Calculated properties

formula & space group & system & experiment & theory & remark & result \\
\hline
Si4C & Imm2 & Bi substituting for Si (site 2 of 5), 1 in 40 & - & rev-vdW-DF2 & doubtful: it includes the strain energy of another functional's geometry & substitution energy E_sub 3.24 eV \\
Ge₄Si & No. 141 & point defect V_{Ge} (q = 0) (next to 4 Ge), 50-atom cell & undoped Ge0.8Si0.2 (alloy, Fd-3m): band gap = 0.86 eV (single crystal) & HSE06 & - & calculated widest DOS gap near the Fermi level E_F 0.318 eV; calculated gap between the highest occupied and lowest unoccupied levels 0.000 eV \\
ZrCo2BSi & I4mm & Ga substituting for B, 1 in 5 & - & r2SCAN & - & DOS within ~0.4 eV of E_F 0.481 states/eV per atom \\
In₂Al₄PSb₅ & No. 1 & point defect In_{Sb} (q = 0) (site 3 of 5), 24-atom cell, from the pure elements & - & PBEsol & doubtful & E_form 1.86 eV \\
Ti₃Pt₂PdZn₂Al & No. 38 & point defect Pt_{Zn} (q = 0), 27-atom cell & - & r2SCAN & - & DOS within ~0.4 eV of E_F 0.668 states/eV per atom \\
sodium manganese silicate & No. 7 & point defect V_{Na} (q = 0) (site 2 of 2), 32-atom cell & - & r2SCAN & - & net magnetic moment of the simulation cell (spin only) 19 μ_B; maximum local spin moment 4.095 μ_B \\
Pd₃B & No. 62 & point defect Ag_{Pd} (13-fold site), 1 in 24 & - & vdW-DF2 & - & DOS within ~0.4 eV of E_F 0.376 states/eV per atom \\
Ca2Ga2O5 & Ima2 & Lu substituting for Ca, 25% Lu & - & r2SCAN & - & calculated widest DOS gap near the Fermi level E_F 2.760 eV; calculated gap between the highest occupied and lowest unoccupied levels 0.000 eV \\